Simulation summary

- TiCoSi [Pnma]: LDA (remark: doubtful: it includes the strain energy of another functional's geometry) E_form -0.85 eV per atom
- Ag2GeS3 [Cmc21], (100) surface, 11.7 Å film: GGA-PBEsol mean nearest-neighbour (NN) spacing 2.291 angstrom, film thickness (nucleus to nucleus) 9.642 angstrom, separation of the closest pair of atoms 2.176 angstrom
- Mo₂SeTe₃ [No. 11], 2D sheet, 1 layer thick: LDA (remark: doubtful) E_vac − E_VBM 5.26 eV
- Bi3SbSeTe5 [Cm], sheet, 2 layers: HSE (remark: doubtful) E_vac − E_VBM 5.06 eV
- NiCuAl [P3m1], (11-20) surface, 6.6 Å film: GGA-PBEsol density of states within about 0.2 eV of the Fermi energy 0.781 states/eV per atom
- Si₃GeSn₂ [No. 156], neutral Si vacancy (next to 3 Ge and 1 Si), periodic cell with 24 atoms: PBE+D3 density of states within about 0.4 eV of the Fermi energy 0.207 states/eV per atom
- rock-salt NaF [Fm-3m], (001) surface, 4.5 Å film: LDA mean nearest-neighbour (NN) spacing 2.243 angstrom, film thickness (nucleus to nucleus) 2.261 angstrom, separation of the closest pair of atoms 2.243 angstrom
- MgCd5Se6 [P3m1], neutral Se vacancy (site 3 of 6), 48-atom cell: r²SCAN theoretical widest DOS gap near the Fermi level E_F 1.551 eV, theoretical ε(lowest unoccupied) − ε(highest occupied) 1.551 eV
- Ba₃SrMg₂P₃Cl₃ [No. 8]: HSE theoretical energy band gap 0.74 eV
- Zr2As3Se [P4mm]: GGA-PBEsol lattice parameter a 3.763 angstrom, length of lattice vector c 8.012 angstrom
- In₂SbBi [No. 160], (112̄0) surface plane, film thickness 9.5 Å: PET-MAD-S 1.6+D3(BJ) (machine-learned potential) surface energy 0.50 J m⁻²
- HfNb₂VC₄ [No. 160], (112̄0) surface plane, film thickness 7.9 Å: GGA-PBEsol electron work function 3.88 eV
- GaAs, (110) surface plane, film thickness 4.1 Å: HSE06@PBE theoretical energy band gap 2.12 eV [lab value: bulk GaAs (F-43m): band gap 1.4 eV (300 K)]
- MoW₂N₃ [No. 155], neutral B interstitial defect, periodic cell with 24 atoms: r²SCAN max. displacement of host atoms 0.727 angstrom
- ZnSnO₃ [No. 12]: GGA-PBEsol wavenumber of the lowest-lying optical phonon at the Brillouin zone centre (negative if imaginary) 72.08 cm^-1
- MgZnO2 [P-4m2], Au substituting for Mg, under +2% of biaxial strain in the (001) plane, 1 in 8: GGA-PBE lattice parameter a 3.350 angstrom, length of lattice vector c 4.479 angstrom, doped-site bond distance d_avg, averaged over the 4 nearest neighbours 2.284 angstrom, atomic volume change ΔΩ/Ω_0 1.652 %